First-principles data

| Crystal | Symmetry | Functional | Remark | Highest-frequency Γ mode without LO–TO splitting [cm^-1] |
|---|---|---|---|---|
| PbAs2S4 | R-3m | rVV10 | without LO-TO splitting | 282 |